DFT results

Calculations on the reaction O-Sb(NMe2)2* + H2S → O-Sb(NMe2)(SH)* + HNMe2 (co-reactant's ligand exchange; following O-H* + Sb(NMe2)3 → O-Sb(NMe2)2* + HNMe2; the grafted Sb is bonded to one O of the surface) on hydroxylated (101) surface of α-cristobalite SiO<sub>2</sub>, 4.9 OH nm⁻², all single silanols (1.63 nm² slab cell) with RPBE//r²SCAN+rVV10 (remark: r2SCAN+rVV10 missed its lab check on barriers) yield an activation barrier (from the adsorbed state) of 0.38 eV, a transition-state energy (relative to the separated reactants) of 0.30 eV, a reverse barrier (from the adsorbed products) of 0.63 eV and an overall barrier (largest rise from any state to a later one, desorption included) of 0.38 eV.